DFT results

- monoclinic HfO2 (P21/c), In on Hf's site next to interstitial Li, charge 0, atom: Li with 5 O at 1.86 to 2.11 Å, 1 In at 2.36 Å and 1 Hf at 2.62 Å, part of the defect: r2SCAN Li Bader charge q (ground state) 0.83 e
- Ti2CN (I41/amd), Li on Ti's site, an ordered alloy: r2SCAN QTAIM atomic charge q(Li) 0.88 e, magnetic moment on the Li atom 0 μ_B, trace of the relaxation volume tensor -0.9 Å3, nearest Li–C separation 2.18 Å, nearest Li–N separation 2.19 Å
- an extra Li atom in amorphous Ni55W45, relaxed from the largest voids, mean over sites: r2SCAN (remark: a learned potential made the glass) Bader partial charge of lithium at the transition state of the lowest-activation-energy hop 0.80 e, atomic volume of Li from Bader analysis, saddle point of the easiest hop 2.5 Å3, Li magnetic moment at the saddle point of the easiest hop 0 μ_B, d_min(Li–X), X = any atom, at the lowest-energy-barrier saddle point 2.11 Å
- Li on Ti's site in amorphous Ti42Si8N50, mean over sites: r2SCAN (remark: a learned potential made the glass) Bader effective charge of Li, positive for electron loss 0.88 e, Li Bader volume 3.1 Å3, local magnetic moment of Li 0 μ_B, first-neighbour distance of the Li atom 1.99 Å
- cubic Ru1 Ti1 (Pm-3m), Li diffusion by exchange with a vacancy, substitutional on the Ti site, paired with V_Ti: r2SCAN Bader atomic charge of lithium in the transition-state configuration 0.84 e, local magnetic moment on Li in the transition state 0 μ_B, saddle-point relaxation volume -3.5 Å3, shortest Li-Ru interatomic distance at the saddle point 2.68 Å, shortest Li-Ti interatomic distance at the saddle point 2.97 Å
- InSb (F-43m), interstitial Li at the intrinsic stacking fault on (111), charge +1: r2SCAN (VASP) Bader charge on Li at the most stable fault site 0.9 e, distance from Li to its nearest Sb neighbour at the most energetically favourable site in the fault 2.932 Å, Q_Bader(Li), far from the fault 0.9 e, distance from Li to its nearest Sb neighbor in the bulk-like region far from the fault 2.871 Å
- cubic tungsten (Pm-3n), Li interstitial defect: r2SCAN QTAIM atomic charge q(Li) 0.74 e, magnetic moment on the Li atom 0 μ_B, trace of the relaxation volume tensor 9.5 Å3, nearest Li–W separation 2.12 Å